{"formula": "MgCdZn2O4", "sg": "R3m", "case": "+1% uniaxial strain along [0001]", "xc": "DFT-PBEsol", "V/N [Å^3/atom]": 12.8}
{"formula": "GaAl3As2P2", "sg": "Pm", "case": "-1.5% strain applied along the [010] axis", "xc": "DFT-PBEsol", "V/N [Å^3/atom]": 21.4}
{"formula": "Ba3IrO6", "sg": "C2/m", "case": "biaxially strained by +2.4% in the (010) plane, cell otherwise fixed", "xc": "vdW-DF-cx", "total magnetic moment per atom [μB/atom]": 0.30}
{"formula": "FeIr4", "sg": "C2/m", "case": "under biaxial strain of -1% in the (001) plane", "xc": "PBEsol+SOC", "total magnetic moment per atom [μB/atom]": 0.00}
{"formula": "Ta6C", "sg": "P-31m", "xc": "DFT-r2SCAN", "lowest zone-centre optic mode frequency (negative when imaginary) [1/cm]": 21.56}
{"formula": "MnTiSb2", "sg": "P-3m1", "xc": "DFT-HSE06", "remark": "without LO-TO splitting", "maximum zone-center phonon frequency (no LO-TO splitting) [1/cm]": 266}
{"formula": "V4Rh4As3P", "sg": "Pm", "case": "lattice fixed to that of Nb4Rh4As3P", "xc": "r2SCAN+rVV10", "total magnetic moment per atom [μB/atom]": 0.57}
{"formula": "Hf2WPt", "sg": "P4/mmm", "xc": "DFT-PBEsol", "bulk modulus [GPa]": 195}